Computed values

With MACE-MPA-0 (machine-learned potential), we obtain for PbCaTiZrO6 (F-43m) a lowest optical phonon at the zone centre (negative if imaginary) of -190.9 cm⁻¹.
With WC, we obtain for TlInS2-III (P6_3/mmc, #194) ((11-20) plane strained biaxially by +2%) a lowest optical phonon at the zone centre (negative if imaginary) of 31.75 cm⁻¹.
With AM05, we obtain for TiSiO4 (F-43m, #216) a lowest optical phonon at the zone centre (negative if imaginary) of -46.08 cm⁻¹.
With MS2, we obtain for antifluorite Mg2Si a lowest optical phonon at the zone centre (negative if imaginary) of 262.7 cm⁻¹.
Calculations on Ti2CN (P4/mmm, #123) (P = 8 GPa) with SevenNet-0 (machine-learned potential) yield a lowest optical phonon at the zone centre (negative if imaginary) of 204.0 cm⁻¹.
With DFT (LDA), we obtain for CdZnTe2 (P3m1, #156) a lowest optical phonon at the zone centre (negative if imaginary) of 28.59 cm⁻¹.
With r2SCAN+rVV10, we obtain for β-H2NiO2 ((0001) plane strained biaxially by +0.75%) a lowest optical phonon at the zone centre (negative if imaginary) of 328.5 cm⁻¹.
With PBE+D3(BJ), we obtain for SnGeO4 (Cmmm, #65) ((001) plane strained biaxially by +1%) a lowest optical phonon at the zone centre (negative if imaginary) of 114.3 cm⁻¹.
Calculations on RbCuH2O2 (C2, #5) with MACE-MPA-0+D3(BJ) (machine-learned potential) yield a lowest optical phonon at the zone centre (negative if imaginary) of -81.63 cm⁻¹.
Calculations on MgGeNP (P3m1) (+2% uniaxial strain along [11-20], other dimensions held) with DFT-PBEsol yield a lowest optical phonon at the zone centre (negative if imaginary) of 136.0 cm⁻¹, a mean electronic relative permittivity of 8.096 and a long-wavelength refractive index (mean over directions) of 2.845.
Calculations on NbWCo4 (F-43m, #216) with SevenNet-0 (machine-learned potential) yield a lowest optical phonon at the zone centre (negative if imaginary) of 68.24 cm⁻¹.
Calculations on LuScAl2O6 (I-42m, #121) with DFT-r2SCAN yield a lowest optical phonon at the zone centre (negative if imaginary) of -252.7 cm⁻¹.